formula, symmetry, theory, compression modulus [GPa]
monoclinic CdZnAlSbTe₂, Cm, r²SCAN, 47
rhombohedral PrInTe₂, R-3m, r2SCAN+rVV10, 31
huntite-type YGa3(BO3)4, R32, r²SCAN, 196
alpha-Sm2S3, Pnma, r²SCAN, 83
hexagonal HfCoGe, P-62m, r²SCAN, 164
orthorhombic Pd₅Al₂, Cccm, r²SCAN, 169
monoclinic CrTiO₄, P2₁/c, r2SCAN+U, 242
orthorhombic La₃In₇, Cmmm, r²SCAN, 48
orthorhombic Cd₂ZnSe₃, Imm2, r²SCAN, 55
tetragonal SrGa₃Ge, I4mm, r2SCAN+rVV10, 60
orthorhombic La₃ZnSi₃, Imm2, r²SCAN, 73
trigonal LiAgGeF₆, P-31c, r²SCAN, 46
monoclinic CuV(PO₄)₂, P2₁/m, r2SCAN+U, 55
hexagonal Rb₂Te₂, P-62m, r²SCAN, 13
famatinite-type Cu₃SbSe₄, -, r2SCAN+rVV10, 69
tetragonal ScNi₄As₂, P4₂/mnm, r²SCAN, 169